DFT results

Task: estimate the GGA-PBE result for a sheet of Bi₂GaSbTe₆ (fixed Bi₂InSbTe₆ cell).
Answer: theoretical minimum direct band gap 0.776 eV

Q: What does GGA-PBE give for V4AlSe8 (F-43m)?
A: The theoretical band gap E_g is 0.00 eV.

Task: estimate the GGA-PBE result for ordered Si₂Ge₀.₅Sn₀.₅C (Pm) (ε_biax = +4.5% in the (100) plane, all other strains zero).
Answer: density of states within about 0.2 eV of the Fermi energy 0.240 states/eV per atom

Task: estimate the HSE06@PBE result for orthorhombic zinc silicon nitride.
Answer: theoretical band gap E_g 4.65 eV